Calculated properties

Formula  Symmetry  Theory  Theoretical density [g/cc]  E_compound − E_competing phases [meV/atom]  Cohesive energy Ec [eV per atom]
GaTaF6  #206  r²SCAN  4.68  27  5.07